DFT results

α-gallium mononitride, Li_{i}-Cd_{Ga} complex, charge +1, spin 1/2, about Cs symmetry, nucleus: Ga with 4 N at 1.94 to 1.95 Å, 1.95 Å from the atom with the most spin; HSE06 (remark: the isotropic part lacks core polarization); smallest-magnitude principal value of the ⁶⁹Ga hyperfine tensor -79.9 MHz; gallium-69 hyperfine parameter along the principal axis of second-strongest coupling -83.8 MHz; ⁶⁹Ga principal hyperfine coupling constant (largest in magnitude) -85.9 MHz